Computed values

Calculations on the reaction O-H* + HfI4 → O-HfI3* + HI at a full inhibitor layer of (dimethylamino)trimethylsilane (bound by SiMe3(NMe2) + H* → SiC3H9* + C2H7N; 2.5 per nm²) on amorphous HfO2 with 6.7 OH per nm² (1.19 nm² cell, gas at 10 Pa) with transition-state theory on HSE06-D3(BJ)//r²SCAN+rVV10 (remark: not checked against measurements; one patch of a glass that a learned potential made; with estimated vibrations) yield a log10 of the rate constant from the adsorbed state in s⁻¹ at 250 °C of -0.7.
With transition-state theory on optB88-vdW//r²SCAN+rVV10, we obtain for the reaction N-H* + HfI4 → N-HfI3* + HI at a full inhibitor layer of acetylacetone (enol) (bound by Hacac + NH2* → C5H7O2* + NH3; 3.4 per nm²), less one molecule per cell, on amorphous Si3N4 with 4.3×10¹⁴ cm⁻² NH2 and 4.3×10¹⁴ cm⁻² NH (lateral cell area 1.16 nm², under 10 Pa of gas) (remark: not checked against measurements; from a constrained structure, not a true saddle; its edge-sharing tetrahedra may be unusually reactive; one patch of a glass that a learned potential made; the slab has a lower form; with estimated vibrations) a log10 of the rate constant from the adsorbed state in s⁻¹ at 250 °C of -18.6.
With transition-state theory on HSE06-D3(BJ)//r²SCAN+rVV10, we obtain for the reaction O-H* + Ru(acac)2(CO)2 → O-Ru(acac)(CO)2* + Hacac (Ru(acac)2(CO)2 = bis(acetylacetonato)dicarbonylruthenium) at a full inhibitor layer of acetic acid (bound by AcOH + OH* → C2H3O2* + H2O; 3.4 per nm²) on a-SiO2 with an OH site density of 4.1 sites/nm² (lateral cell area 1.45 nm², under 10 Pa of gas) (remark: not checked against measurements; crowded by its periodic images; from a constrained structure, not a true saddle; one patch of a glass that a learned potential made; other bonds change too; the slab has a lower form; with estimated vibrations) a log10 of the rate constant from the adsorbed state in s⁻¹ at 250 °C of -12.2.
With transition-state theory on rev-vdW-DF2//r²SCAN+rVV10, we obtain for the reaction Zr(NMe2)4 → Zr(NMe2)3* + NMe2* (Zr(NMe2)4 = tetrakis(dimethylamido)zirconium) on clean Mo(110) surface (lateral cell area 1.12 nm², under 10 Pa of gas) (remark: this method missed its lab check on sticking probabilities; a higher saddle may lie on the way; crowded by its periodic images) a log10 of the rate constant from the adsorbed state in s⁻¹ at 250 °C of 8.8.
With transition-state theory on HSE06-D3(BJ)//r²SCAN+rVV10, we obtain for the reaction [C5H7O2]* + Hf(NMe2)4 → NMe2* + [C5H7O2]Hf(NMe2)3* (Hf(NMe2)4 = tetrakis(dimethylamido)hafnium) at a full inhibitor layer of acetylacetone (enol) (bound by Hacac + OH* → C5H7O2* + H2O; 3.6 per nm²) on a-Al2O3 with an OH site density of 7.2 sites/nm² (lateral cell area 1.11 nm², under 10 Pa of gas) (remark: not checked against measurements; a higher saddle may lie on the way; from a constrained structure, not a true saddle; one patch of a glass that a learned potential made; the slab has a lower form; with estimated vibrations) a log10 of the rate constant from the adsorbed state in s⁻¹ at 250 °C of -3.6.
With transition-state theory on optB88-vdW//r²SCAN+rVV10, we obtain for the reaction HfCp(NMe2)3 → Hf(C5H5)(NMe2)2* + NMe2* (HfCp(NMe2)3 = (cyclopentadienyl)tris(dimethylamido)hafnium) at a full inhibitor layer of acetylacetone (enol) (bound by Hacac → C5H7O2* + ½ H2; 2.5 per nm²), less one molecule per cell, on clean Ru(0001) surface (lateral cell area 1.57 nm², under 10 Pa of gas) (remark: not checked against measurements; from a constrained structure, not a true saddle; with estimated vibrations) a log10 of the rate constant from the adsorbed state in s⁻¹ at 250 °C of -7.4.